1. ZrAl<sub>3</sub> (zirconium trialuminide) (space group I4/mmm), D0₂₃ structure, (010)[100] shear, all other stresses relaxed: r²SCAN relative volume change at 21% shear strain 4.4 %, relative volume change at 24.5% shear strain 5.7 %, relative volume change at 28% shear strain 7.1 %, relative volume change at 29.8% shear strain 7.8 %, relative volume change at 31.5% shear strain 8.4 %
2. ZrN (space group Fm-3m), in shear on (111) along [1-10], other stresses relaxed: r²SCAN relative volume change at 21% shear strain 3.2 %, relative volume change at 24.5% shear strain 4.5 %, relative volume change at 28% shear strain 5.9 %, relative volume change at 31.5% shear strain 7.7 %
3. Ni2Al3 (space group P-3m1), D513 structure, in shear on (0001) along [-12-10], other stresses relaxed: r²SCAN (remark: the indices depend on the axes' setting, which may be turned 180° about c from the usual one) relative volume change at 1.4% shear strain 0.0 %, relative volume change at 3.5% shear strain 0.1 %, relative volume change at 7% shear strain 0.2 %, relative volume change at 10.5% shear strain 0.5 %, relative volume change at 14% shear strain 0.9 %, relative volume change at 17.5% shear strain 1.3 %
4. GaAs (gallium arsenide) (space group F-43m), ordered alloy with Mn substituting for 1 of 8 Ga atoms, cell formula Ga<sub>7</sub>MnAs<sub>8</sub>, SG F-43m, charge 0, tensile axis [111], other σ<sub>ij</sub> = 0: r²SCAN volume change at 15% tensile strain 10.0 %, volume change at 16.6% tensile strain 11.4 %, volume change at 17.5% tensile strain 12.3 %, volume change at 18.8% tensile strain 13.5 %, volume change at 20% tensile strain 14.9 %